Computed values

## Hf4ZrSe8Te2 in P3m1, neutral point defect V(Hf) (site 2 of 4), calculated in a cell of 45 atoms
r²SCAN+D3(BJ) results
mean radial displacement of the defect's first coordination shell (positive outward): 0.345 Å
largest displacement of a host atom: 0.806 Å